Calculated properties

We ran r2SCAN+rVV10 on trimethylindium on a clean palladium (111) surface (coverage 0.95 per nm², reacted: split into InCH3 (on Pd) and 2 × CH3 (on Pd), 2 In-C bonds opened) and found that its change in nonlocal dispersion energy on adsorption is -0.63 eV.
We ran PBEsol on vacancies created by randomly removing Pd atoms in Pd2Si (space group P-62m) (defect-to-lattice-site ratio 5.8:100, corresponding to 9% of the palladium positions) (remark: a cell changed shape, which a film might not allow) and found that its typical d_NN(Si–Si) is 3.25 Å, its typical nearest-neighbor distance from Si to Pd is 2.39 Å and its typical d_NN(Pd–Pd) is 2.77 Å.
We ran transition-state theory on ωB97M-V//r2SCAN+rVV10 on tricarbonyl(trimethylenemethane)ruthenium adsorbed on a full inhibitor layer of 1,2,4-triazole (bound by triazole + OH* → C2H2N3* + H2O; 3.4 per nm²), less one molecule per cell, on amorphous SiO2 with 4.1×10¹⁴ OH/cm² (1.45 nm² supercell, gas pressure 10 Pa) (remark: not checked against measurements; one patch of a glass that a learned potential made; the slab has a lower form; with estimated vibrations) and found that its log10 of the equilibrium fractional coverage by the intact molecule at 250 °C, ignoring reactions is -7.8.
We ran rev-vdW-DF2 on decomposition of adsorbed CH2NH to adsorbed CH2 and adsorbed NH on Co/Si-terminated CoSi(100) (remark: this method missed its lab check) and found that its activation energy from the adsorbed reactant is 1.44 eV and its transition-state energy referenced to the vapour-phase reactant is -0.55 eV.